Relaxed structures from a DFT study of the aqueous cleavage of the Si-O bond of Si(OH)3-OGe(OH)3 (a cluster model of SiGe's oxide) by HF with HCl; 3 further explicit waters, its parts already together

They can include metastable forms and fragments. Learned potentials proposed many of the starting structures.

The reactants' complex (1 Cl, 1 F, 1 Ge, 14 H, 10 O and 1 Si atoms, singlet), relaxed in B3LYP-D4 in a continuum of water:
28
pbc="F F F"
O 3.468 -1.137 -0.65
Ge 2.005 -0.219 -0.272
O 2.238 1.539 -0.4
O 1.428 -0.4 1.392
O 0.85 -0.781 -1.471
Si -0.633 -1.418 -1.702
O -0.802 -2.897 -1.057
O -0.88 -1.632 -3.298
O -1.762 -0.433 -1.015
F -1.65 2.098 -1.592
Cl -0.365 -2.898 2.029
O -2.149 -0.521 1.548
O -0.099 2.882 0.005
O -0.509 1.321 2.198
H 4.2 -0.941 -0.04
H 2.785 1.799 -1.161
H 0.98 -1.264 1.58
H -0.333 2.447 0.864
H -0.741 -0.892 -3.907
H -1.759 0.534 -1.261
H -0.667 -3.005 -0.085
H -0.467 1.636 3.115
H -1.637 -1.355 1.805
H -2.09 -0.479 0.53
H 0.786 2.496 -0.218
H -0.931 2.474 -0.861
H -1.571 0.267 1.886
H 0.305 0.777 2.039

The products' complex (1 Cl, 1 F, 1 Ge, 14 H, 10 O and 1 Si atoms, singlet), relaxed in B3LYP-D4 in a continuum of water:
28
pbc="F F F"
O -0.546 2.289 -0.655
Ge 1.175 2.103 -0.217
O 1.977 3.479 -0.991
O 1.479 2.183 1.52
O 1.687 0.573 -0.946
Si -0.846 -1.859 -1.832
O -0.353 -2.285 -0.329
O 0.24 -0.935 -2.593
O -2.351 -1.265 -1.741
F -1.003 -3.174 -2.739
Cl 0.839 -0.29 3.316
O 1.987 -1.54 0.688
O -1.523 -1.167 1.735
O -2.486 0.647 0.239
H -0.846 3.212 -0.594
H 2.923 3.531 -0.777
H 1.225 1.372 2.027
H -0.748 -0.835 2.303
H 0.77 -0.291 -2.048
H -2.528 -0.549 -1.085
H 0.59 -2.133 -0.035
H -1.794 1.303 -0.041
H 1.758 -1.246 1.603
H 2.8 -2.063 0.759
H -1.113 -1.711 0.987
H -1.946 -0.358 1.252
H 1.909 -0.143 -0.291
H -3.277 1.152 0.484

An intermediate (1 Cl, 1 F, 1 Ge, 14 H, 10 O and 1 Si atoms, singlet), relaxed in B3LYP-D4 in a continuum of water:
28
pbc="F F F"
O -0.935 2.549 0.494
Ge 0.003 1.713 -0.794
O -0.655 2.123 -2.39
O 1.706 2.203 -0.619
O -0.017 0.011 -0.483
Si -0.939 -1.312 -1.099
O -2.197 -0.982 0
O 0.313 -2.343 -0.604
O -0.999 -0.632 -2.637
F -1.825 -2.688 -1.66
Cl 0.297 -0.515 3.533
O 3.353 0.249 0.387
O -1.957 0.598 1.934
O 1.902 -1.649 1.261
H -1.572 3.198 0.15
H -0.902 1.263 -2.801
H 1.83 3.134 -0.371
H -2.096 -0.088 1.153
H 0.147 -3.29 -0.724
H -1.504 -1.146 -3.285
H -2.943 -1.599 -0.012
H 1.34 -1.282 2.017
H 3.911 0.619 1.089
H 2.796 1 0.064
H -1.617 1.434 1.481
H -1.192 0.238 2.5
H 1.263 -1.938 0.504
H 2.489 -0.868 0.911

An intermediate (1 Cl, 1 F, 1 Ge, 14 H, 10 O and 1 Si atoms, singlet), relaxed in B3LYP-D4 in a continuum of water:
28
pbc="F F F"
O -1.219 2.015 -0.368
Ge 0.53 1.688 -0.358
O 1.413 2.606 -1.579
O 1.226 2.188 1.17
O 0.801 -0.088 -0.579
Si -0.071 -1.223 -1.829
O -0.788 -1.933 -0.485
O 1.391 -1.804 -2.341
O -0.679 0.205 -2.437
F -0.915 -2.196 -2.908
Cl 1.057 0.067 3.476
O 2.433 -1.201 1.004
O -1.242 -1.091 1.905
O -2.738 0.912 1.6
H -1.594 1.592 -1.165
H 1.054 2.47 -2.472
H 1.119 1.531 1.904
H -0.426 -0.758 2.391
H 2.182 -1.389 -1.97
H -1.268 0.126 -3.202
H -1.384 -2.672 -0.683
H -2.22 1.427 0.932
H 2.16 -0.858 1.889
H 3.34 -0.882 0.87
H -0.99 -1.403 0.965
H -1.886 -0.271 1.807
H 1.485 -0.526 0.067
H -2.769 1.466 2.396
